Calculated properties

Within HSE06, a pair made of a Hf substitutional on In and a Ga monovacancy (HfIn–VGa) in InGaZnO₄ (indium gallium zinc oxide) (space group P2/m) (Ga and Zn ordered in rows, charge -1, spin 1/2, on the In site with 6 O at a mean 2.19 Å, about C1 symmetry, nucleus: Zn with 4 O at 1.95 to 2.00 Å, 1.96 Å from the atom with the most spin, the higher in isotropic coupling's size of 2 such) (remark: the isotropic part lacks core polarization) is found to have a principal component of A(⁶⁷Zn) with the smallest absolute value of -14.7 MHz, a principal component of A(⁶⁷Zn) with the second-largest absolute value of -17.6 MHz and a principal component of A(⁶⁷Zn) with the largest absolute value of -21.8 MHz.

Within HSE06, a C substitutional on O (CO) in wurtzite zinc monoxide (space group P6₃mc) (charge +1, spin 3/2, about C3v symmetry, nucleus: Zn with 3 O at 1.93 to 1.94 Å and 1 C at 2.14 Å, 2.14 Å from the atom with the most spin, mean of 3 alike) (remark: this charge is never the stable one; the isotropic part lacks core polarization) is found to have a principal component of A(⁶⁷Zn) with the smallest absolute value of -4.71 MHz, a principal component of A(⁶⁷Zn) with the second-largest absolute value of -4.90 MHz and a principal component of A(⁶⁷Zn) with the largest absolute value of 8.16 MHz.